First-principles data

According to LDA on r2SCAN+rVV10 geometries, a polar o-phase (Pca21) HfO₂(001) capacitor with LaO-terminated LaNiO₃(001) top and bottom electrodes shorted together (8 cation planes thick, cubic perovskite LaNiO3 strained to fit the film, abrupt single-domain model, polarization counted from cubic fluorite) (remark: the same calculation in r2SCAN+rVV10 missed its lab check; the electrode is strained by up to 6.6%; an electrode reconstructed; includes any change in the interface's bonding) has a ferroelectric modulation of the electron barrier height (polarisation away from minus towards the electrode) of 0.30 eV.
At the PBEsol with a finer k-mesh on r2SCAN+rVV10 geometries level, a polar tetragonal (P4mm) PbZr₀.₅Ti₀.₅O₃(001) slab between the (001) faces of two short-circuited copper electrodes (17 cation planes thick, ending in PbO, ordered alloy, fcc Cu strained to fit the film, single domain) (remark: the same calculation in r2SCAN+rVV10 missed its lab check; an interface reacted; includes any change in the interface's bonding) shows a ferroelectric modulation of the electron barrier height (polarisation away from minus towards the electrode) of 0.13 eV.
According to PBEsol on r2SCAN+rVV10 geometries, a ferroelectric Pca2_1 Hf₀.₅Zr₀.₅O₂(111) film sandwiched between W-terminated WN(0001) electrodes under short-circuit conditions (6 cation layers thick, ordered alloy, NiAs-type WN strained to match the film, abrupt interfaces, single domain, polarization relative to cubic fluorite) (remark: the same calculation in r2SCAN+rVV10 missed its lab check; includes any change in the interface's bonding) has a ferroelectric modulation of the electron barrier height (polarisation away from minus towards the electrode) of -0.57 eV.
At the RPBE on r2SCAN+rVV10 geometries level, an MFM capacitor at V = 0 (film: Pca21 Hf₀.₅Zr₀.₅O₂ (001), both electrodes: W (110)) (8 cation planes thick, ordered alloy, bcc W strained to fit the film, abrupt single-domain model, polarization counted from cubic fluorite, with 1/6 O removed for each outermost cation at its top interface, at the bottom electrode) (remark: the same calculation in r2SCAN+rVV10 missed its lab check; includes any change in the interface's bonding) shows a ferroelectric modulation of the electron barrier height (polarisation away from minus towards the electrode) of -0.27 eV.
According to PBEsol on r2SCAN+rVV10 geometries, a polar o-phase (Pca21) Hf₀.₅Zr₀.₅O₂ (001) layer between two grounded Cu (001) contacts (8 cation layers, ordered cation arrangement, fcc copper pseudomorphic to the film, single ferroelectric domain, abrupt junctions, P relative to centrosymmetric cubic fluorite) (remark: the same calculation in r2SCAN+rVV10 missed its lab check; includes any change in the interface's bonding) has a ferroelectric modulation of the electron barrier height (polarisation away from minus towards the electrode) of -0.04 eV.
According to PBEsol with a finer k-mesh on r2SCAN+rVV10 geometries, a shorted capacitor of tetragonal (P4mm) BaTiO3 (001) between VN(001) electrodes (17 cation planes thick, ending in BaO, rock-salt VN strained to fit the film, abrupt single-domain model) (remark: the same calculation in r2SCAN+rVV10 missed its lab check; carriers spilled into the film in r2SCAN+rVV10, so barriers and fields reflect a pinned band edge, not the interface; includes any change in the interface's bonding) has a ferroelectric modulation of the electron barrier height (polarisation away from minus towards the electrode) of -0.56 eV.
According to r2SCAN+rVV10, a shorted capacitor of tetragonal (P4mm) PbTiO3 (001) between Pt(001) electrodes (21 cation planes thick, ending in PbO, fcc Pt strained to fit the film, abrupt single-domain model) (remark: this method missed its lab check; includes any change in the interface's bonding) has a ferroelectric modulation of the electron barrier height (polarisation away from minus towards the electrode) of 0.34 eV, a ΔφBn on switching P from pointing toward the electrode to pointing away from it, scaled to the thick-film limit of 0.35 eV and an effective screening length λ of 0.017 Å.
According to PBEsol on r2SCAN+rVV10 geometries, a shorted capacitor of wurtzite Ga0.67Sc0.33N (0001) between Mo-ended MoN(0001) electrodes (8 cation planes thick, ordered alloy with zigzag chains of the rarer cation, NiAs-type MoN strained to fit the film, single domain) (remark: the same calculation in r2SCAN+rVV10 missed its lab check; an interface reacted; includes any change in the interface's bonding) has a ferroelectric modulation of the electron barrier height (polarisation away from minus towards the electrode) of 0.00 eV.
According to LDA on r2SCAN+rVV10 geometries, a wurtzite-type GaN(0001) capacitor with Si-terminated NiSi₂(111) electrodes at zero bias (t = 8 cation planes, NiSi₂ (C1, fluorite) strained to film, abrupt, single-domain) (remark: the same calculation in r2SCAN+rVV10 missed its lab check; carriers spilled into the film in r2SCAN+rVV10, so barriers and fields reflect a pinned band edge, not the interface; includes any change in the interface's bonding) has a ferroelectric modulation of the electron barrier height (polarisation away from minus towards the electrode) of -0.98 eV.
At the LDA on r2SCAN+rVV10 geometries level, a ferroelectric Pca2_1 HfO₂(001) film sandwiched between N-terminated ZrN(111) electrodes under short-circuit conditions (monodomain film of 8 cation layers, rocksalt ZrN electrodes strained to the film lattice, sharp interfaces, P relative to cubic fluorite) (remark: the same calculation in r2SCAN+rVV10 missed its lab check; the electrode is strained by up to 6.9%; an electrode reconstructed; includes any change in the interface's bonding) shows a ferroelectric modulation of the electron barrier height (polarisation away from minus towards the electrode) of -1.10 eV.
At the PBEsol with a finer k-mesh on r2SCAN+rVV10 geometries level, a w-AlN(0001) capacitor with SrO-terminated SrMoO₃(001) electrodes under short-circuit boundary conditions (8 cation planes thick, cubic perovskite SrMoO3 strained to fit the film, single domain) (remark: the same calculation in r2SCAN+rVV10 missed its lab check; an electrode reconstructed; an interface reacted; sensitive to spin; includes any change in the interface's bonding) shows a ferroelectric modulation of the electron barrier height (polarisation away from minus towards the electrode) of 3.18 eV.
According to r2SCAN+rVV10, a shorted capacitor of tetragonal (P4mm) PbTiO3 (001) between Al(001) electrodes (17 cation planes thick, ending in PbO, fcc Al strained to fit the film, abrupt single-domain model) (remark: this method missed its lab check; sensitive to the k-mesh; a band edge is near the Fermi level in r2SCAN+rVV10, so carriers may spill into the film; includes any change in the interface's bonding) has a ferroelectric modulation of the electron barrier height (polarisation away from minus towards the electrode) of 0.40 eV, a ΔφBn on switching P from pointing toward the electrode to pointing away from it, scaled to the thick-film limit of 0.42 eV and an effective screening length λ of 0.020 Å.
At the RPBE on r2SCAN+rVV10 geometries level, a shorted capacitor of wurtzite AlN (0001) between Si-ended CoSi2(111) electrodes (8 cation planes thick, fluorite-type CoSi2 strained to fit the film, abrupt single-domain model) (remark: the same calculation in r2SCAN+rVV10 missed its lab check; an electrode reconstructed; includes any change in the interface's bonding) shows a ferroelectric modulation of the electron barrier height (polarisation away from minus towards the electrode) of -0.45 eV.
At the LDA on r2SCAN+rVV10 geometries level, the Ir(111)/w-ZnO(0001)/Ir(111) capacitor in short circuit (8-cation-layer film, fcc Ir electrodes strained to the film's lattice, monodomain, sharp interfaces) (remark: the same calculation in r2SCAN+rVV10 missed its lab check; carriers spilled into the film in r2SCAN+rVV10, so barriers and fields reflect a pinned band edge, not the interface; includes any change in the interface's bonding) shows a ferroelectric modulation of the electron barrier height (polarisation away from minus towards the electrode) of -0.81 eV.
At the LDA on r2SCAN+rVV10 geometries level, an MFM capacitor at V = 0 (film: Pca21 ZrO₂ (001), both electrodes: Pt (111)) (sharp-interface monodomain model, 8 cation planes, fcc Pt strained to the film's in-plane cell, cubic fluorite reference for P) (remark: the same calculation in r2SCAN+rVV10 missed its lab check; the electrode is strained by up to 5.3%; an electrode reconstructed; includes any change in the interface's bonding) shows a ferroelectric modulation of the electron barrier height (polarisation away from minus towards the electrode) of -0.09 eV.
At the r2SCAN+rVV10 level, the Al(111)/w-Al₀.₆₇Sc₀.₃₃N(0001)/Al(111) capacitor in short circuit (8 cation planes thick, ordered alloy with zigzag chains of the rarer cation, fcc Al strained to fit the film, abrupt single-domain model, with 1 N added for each outermost cation at its top interface, at the bottom electrode) (remark: this method missed its lab check; an electrode reconstructed; a band edge is near the Fermi level in r2SCAN+rVV10, so carriers may spill into the film; includes any change in the interface's bonding) shows a ferroelectric modulation of the electron barrier height (polarisation away from minus towards the electrode) of -0.31 eV, a ΔφBn on switching P from pointing toward the electrode to pointing away from it, scaled to the thick-film limit of -0.33 eV and an effective screening length λ of -0.014 Å.
According to TASK on r2SCAN+rVV10 geometries, the Pt(111)/w-AlN(0001)/Pt(111) capacitor in short circuit (8-cation-layer film, fcc Pt electrodes strained to the film's lattice, monodomain, sharp interfaces) (remark: the same calculation in r2SCAN+rVV10 missed its lab check; an electrode reconstructed; includes any change in the interface's bonding) has a ferroelectric modulation of the electron barrier height (polarisation away from minus towards the electrode) of 0.00 eV.
At the RPBE on r2SCAN+rVV10 geometries level, an MFM capacitor at V = 0 (film: Pca21 Hf₀.₅Zr₀.₅O₂ (001), both electrodes: Mo (110)) (abrupt-interface single-domain slab with 8 cation planes, ordered cation arrangement, -1% equibiaxial strain, film lattice imposed in plane on bcc Mo, zero of polarization at cubic fluorite) (remark: the same calculation in r2SCAN+rVV10 missed its lab check; includes any change in the interface's bonding) shows a ferroelectric modulation of the electron barrier height (polarisation away from minus towards the electrode) of 0.00 eV.
According to LDA on r2SCAN+rVV10 geometries, a ferroelectric Pca2_1 HfO₂(001) film sandwiched between C-terminated TaC(111) electrodes under short-circuit conditions (8 cation planes thick, rock-salt TaC strained to fit the film, single domain, polarization counted from cubic fluorite) (remark: the same calculation in r2SCAN+rVV10 missed its lab check; an electrode reconstructed; an interface reacted; includes any change in the interface's bonding) has a ferroelectric modulation of the electron barrier height (polarisation away from minus towards the electrode) of -0.39 eV.
At the PBEsol on r2SCAN+rVV10 geometries level, the Ni(111)/w-Al₀.₇₅Sc₀.₂₅N(0001)/Ni(111) capacitor in short circuit (sharp-interface monodomain model, 8 cation planes, ordered supercell with zigzag minority-cation chains, Ni (fcc, Fm-3m) strained to the film's in-plane cell) (remark: the same calculation in r2SCAN+rVV10 missed its lab check; includes any change in the interface's bonding) shows a ferroelectric modulation of the electron barrier height (polarisation away from minus towards the electrode) of -0.28 eV.
According to PBEsol with a finer k-mesh on r2SCAN+rVV10 geometries, the NiAl(110)/w-AlN(0001)/NiAl(110) heterostructure under short-circuit boundary conditions (8-cation-layer film, NiAl electrodes (CsCl structure) strained to the film's lattice, monodomain, sharp interfaces) (remark: the same calculation in r2SCAN+rVV10 missed its lab check; the electrode is strained by up to 6.0%; includes any change in the interface's bonding) has a ferroelectric modulation of the electron barrier height (polarisation away from minus towards the electrode) of -0.41 eV.
At the PBEsol on r2SCAN+rVV10 geometries level, a shorted capacitor of polar (Pca21) Hf0.5Zr0.5O2 (111) between Ru(0001) electrodes (6 cation planes thick, ordered alloy, hcp Ru strained to fit the film, abrupt single-domain model, polarization counted from cubic fluorite, with 1/2 O removed and 1/2 N added for each outermost cation at its top interface, at the top electrode) (remark: the same calculation in r2SCAN+rVV10 missed its lab check; includes any change in the interface's bonding) shows a ferroelectric modulation of the electron barrier height (polarisation away from minus towards the electrode) of 0.04 eV.
At the PBEsol on r2SCAN+rVV10 geometries level, a Pca2_1 ZrO₂(001) ferroelectric capacitor with Co-terminated CoSi₂(001) electrodes under short-circuit boundary conditions (film thickness 8 cation planes, fluorite-structured CoSi₂ strained in-plane to match the film, atomically sharp interfaces, single-domain state, P measured from cubic fluorite) (remark: the same calculation in r2SCAN+rVV10 missed its lab check; includes any change in the interface's bonding) shows a ferroelectric modulation of the electron barrier height (polarisation away from minus towards the electrode) of -1.00 eV.
According to PBEsol with a finer k-mesh on r2SCAN+rVV10 geometries, a polar tetragonal (P4mm) BaTiO₃(001) slab between the (001) faces of two short-circuited aluminum electrodes (17 cation planes thick, ending in BaO, fcc Al strained to fit the film, abrupt single-domain model) (remark: the same calculation in r2SCAN+rVV10 missed its lab check; an electrode reconstructed; sensitive to spin; carriers spilled into the film in r2SCAN+rVV10, so barriers and fields reflect a pinned band edge, not the interface; rough, as the potential in the film isn't linear; includes any change in the interface's bonding) has a ferroelectric modulation of the electron barrier height (polarisation away from minus towards the electrode) of 0.04 eV.